Computed values

[r2SCAN with HSE06 band edges] hafnon (HfSiO4), point defect Ni_Hf (remark: less sure for a partly filled d or f shell; an unsure finite-size correction; the host's gap may be too narrow; this method missed its lab check): (-3/-2) triple acceptor level above the valence band = 6.46 eV, (-3/-2) triple acceptor level below the conduction band = 0.78 eV
[hybrid DFT (HSE06)] HfZrO4 (Pc), H_i-Ta_Hf associate, spin state with total moment 0 μB for defect charge 0 and 1 μB for defect charge -1, metastable form of the defect at charge -1: (-1/0) acceptor level above the valence band = 4.81 eV, (-1/0) acceptor level below the conduction band = 0.80 eV
[hybrid DFT (HSE06)] diamond (C), point defect O_C, spin state with total moment 0 μB for defect charge 0 and 1 μB for defect charge -1 (remark: the spin is unsure; may be a broken-symmetry spin state): (-1/0) acceptor level above the valence band = 4.12 eV, (-1/0) acceptor level below the conduction band = 1.18 eV [expt.: C60 (Fm-3m): defect level below the conduction band = 0.3 eV (film, for O, acceptor-like recombination centre)]
[HISS] 4H-SiC, Va_Si-B_C associate, on the hexagonal site of Si and the quasi-cubic site of C, magnetic moment 1 μB at charge 0 and 2 μB at charge -1, metastable configuration at charge 0 (remark: the same atoms are lower as another defect; may be a broken-symmetry spin state; this method missed its lab check): (-1/0) acceptor level above the valence band = 1.53 eV, (-1/0) acceptor level below the conduction band = 2.15 eV
[DD-r2SCAN] zinc-blende GaAs (F-43m), Zn on Ga's site next to a vacancy of As, net spin 0 μB at charge +2 and 1 μB at charge +1 (remark: one charge is never the lowest (negative U)): (+1/+2) double donor level above the valence band = 0.46 eV, (+1/+2) double donor level below the conduction band = 0.89 eV
[rev-vdW-DF2] an adatom of O on free-standing monolayer SnO (remark: the adatom has sunk in, nearly as a split interstitial; such values missed their lab check): (0/+2) transition level above the valence band = 0.02 eV, (0/+2) transition level below the conduction band = 3.03 eV, ε(+2/0) vs. vacuum = -5.57 eV
[HSEsol] GaN, S_N-Li_Ga associate, lowest formation energy configuration for each q (remark: not checked against measurements): (0/+1) donor level above the valence band = 0.32 eV, ∂(ε(+1/0) − E_VBM)/∂P = -4 meV/GPa, linear pressure coefficient of E_CBM − ε(+1/0) = 41 meV/GPa
[DD-PBE0 on r2SCAN geometries] interstitial Rb atom in porous organosilicate glass (SiCOH) with two methyls per three Si atoms, ensemble mean over amorphous models, lowest-energy site in each (remark: not checked against measurements; the glass is a bond-switching model; charge or spin leaves the guest in some cells): (0/+1) donor level above the valence band = 8.37 eV
[DD-r2SCAN] Si, C_i-Au_Si associate, spin state with total moment 1 μB for defect charge 0 and 0 μB for defect charge -1 (remark: the spin is unsure; the same atoms are lower as another defect; may be a broken-symmetry spin state): (-1/0) acceptor level above the valence band = 0.56 eV, (-1/0) acceptor level below the conduction band = 0.59 eV
[HISS] α-quartz SiO2, Zr_Si-S_O associate, spin state with total moment 0 μB for defect charge +2 and 1 μB for defect charge +1, metastable form of the defect at charge +2 (remark: it has rearranged away from the named sites; this method missed its lab check): (+1/+2) double donor level above the valence band = 1.45 eV, (+1/+2) double donor level below the conduction band = 7.53 eV
[HSE06 + a hydrogenic model with r2SCAN's band mass] zinc-blende CdTe (F-43m), N on Te's site (remark: spin-orbit coupling matters here, and is left out; not checked against measurements): (-1/0) acceptor level above the valence band = 0.07 eV, (-1/0) acceptor level below the conduction band = 1.50 eV [expt.: CdTe (F-43m): defect level above the valence band = 56 meV, or 0.056 eV (for N, acceptor, Te site, photoluminescence), defect level above the valence band = 57 meV (for N, acceptor, Te site, hole concentration 2.75e17 cm-3, C-V and photoluminescence)]
[hybrid DFT (HSE06)] bixbyite In2O3 (Ia-3), Ga on In's site next to a vacancy of In, on the In site with 6 O neighbours at a mean 2.19 Å and the In site with 6 O neighbours at a mean 2.19 Å, net spin 1 μB at charge -2 and 0 μB at charge -3, in a metastable form at charge -3 (remark: one charge is never the lowest (negative U)): (-3/-2) triple acceptor level above the valence band = 2.14 eV, (-3/-2) triple acceptor level below the conduction band = 0.47 eV
[PBEsol on r2SCAN geometries] Ir interstitial in a-Sc2O3, ensemble mean over amorphous models, lowest-energy site in each (remark: not checked against measurements; a learned potential made the glass): (+1/+3) transition level above the valence band = 1.47 eV, (-1/+1) transition level above the valence band = 2.49 eV
[DD-RSH-CAM] GaAl7N8 (Cm), Re on Ga's site, an ordered alloy (remark: spin-orbit coupling matters here, and is left out; less sure for a partly filled d or f shell; a charge may not be stable): (-2/-1) double acceptor level above the valence band = 5.91 eV, (-2/-1) double acceptor level below the conduction band = 0.07 eV
[dielectric-dependent range-separated hybrid r2SCAN] W interstitial inside the layer of free-standing monolayer 2H-MoS2 (remark: the same atoms are lower as another defect; a charge is only barely stable; such values missed their lab check): (-1/0) acceptor level above the valence band = 2.61 eV, (-1/0) acceptor level below the conduction band = 0.14 eV, ε(0/-1) vs. vacuum = -4.04 eV
[DFT (r2SCAN)] interstitial O in amorphous Ga-Zn oxide (Ga:Zn = 1:5), at a site where it rests at charge 0 as a peroxide ion, with O bonded to Ga at 1.93 Å, Zn at 2.03 Å, Zn at 2.18 Å, and O bonded to Zn at 2.07 Å, Ga at 2.25 Å (remark: a learned potential made the glass; not checked against measurements, and a related check on crystals missed; a single hole may be bound too weakly; one site in one model; includes a lasting rearrangement of the glass): (-1/0) acceptor level above the valence band = 0.00 eV, (-2/-1) double acceptor level above the valence band = 0.43 eV
[G₀W₀@r2SCAN + r2SCAN relaxation energies] rhombohedral perovskite LaAlO3, point defect Ga_La (remark: r2SCAN misplaces the host's 4f levels; the host's gap may be too narrow; not converged with the cell's size; not checked against measurements): (-2/0) transition level above the valence band = 3.39 eV
[hybrid DFT (HSE06)] BN (F-43m), interstitial B, net spin 1 μB at charge +2 and 0 μB at charge +1 (remark: one charge is never the lowest (negative U)): (+1/+2) double donor level above the valence band = 1.19 eV, (+1/+2) double donor level below the conduction band = 4.60 eV
[DFT (r2SCAN)] oxygen interstitial (O_i) in a-In-Ga-Zn-O with In:Ga:Zn = 1:2:1, site hosting a peroxide anion at net defect charge 0, cation–O distances 1.87 Å (Ga) and 2.22 Å (Zn) for one atom, 1.96 Å (Zn) and 2.15 Å (In) for the other (remark: a learned potential made the glass; not checked against measurements, and a related check on crystals missed; one site in one model; includes a lasting rearrangement of the glass): (-2/0) transition level above the valence band = 0.72 eV
[DD-RSH-CAM] YAG (Y3Al5O12), point defect Pb_Y (remark: spin-orbit coupling matters here, and is left out; the host's gap may be too wide; this method missed its lab check): (-1/+1) transition level above the valence band = 3.82 eV, (-1/+1) transition level below the conduction band = 4.26 eV
[DD-RSH-CAM] cubic Ga3AlP4 (P-43m), point defect Pt_Ga, chemically ordered alloy (remark: spin-orbit coupling matters here, and is left out; less sure for a partly filled d or f shell): (0/+1) donor level above the valence band = 0.63 eV, (0/+1) donor level below the conduction band = 1.74 eV, (-1/0) acceptor level above the valence band = 1.19 eV, (-1/0) acceptor level below the conduction band = 1.19 eV, (-2/-1) double acceptor level above the valence band = 1.59 eV, (-2/-1) double acceptor level below the conduction band = 0.78 eV
[DD-r2SCAN] AlN, N_i-Sc_Al associate, lowest formation energy configuration for each q (remark: not checked against measurements): (-1/0) acceptor level above the valence band = 3.11 eV, ∂(ε(0/-1) − E_VBM)/∂P = 4 meV/GPa, linear pressure coefficient of E_CBM − ε(0/-1) = 40 meV/GPa
[DD-RSH-CAM + a hydrogenic model with r2SCAN's band mass] cubic Al4Sb3As (P-43m), point defect K_i, chemically ordered alloy (remark: a lower state may be missing; spin-orbit coupling matters here, and is left out; this method missed its lab check): (0/+1) donor level above the valence band = 1.45 eV, (0/+1) donor level below the conduction band = 0.02 eV
[hybrid DFT (HSE06)] InAl3P4 (P-43m), Mn on Al's site, an ordered alloy (remark: less sure for a partly filled d or f shell; the host's gap may be too narrow; this method missed its lab check): (0/+1) donor level above the valence band = 0.20 eV, (0/+1) donor level below the conduction band = 2.21 eV, (-1/0) acceptor level above the valence band = 0.54 eV, (-1/0) acceptor level below the conduction band = 1.87 eV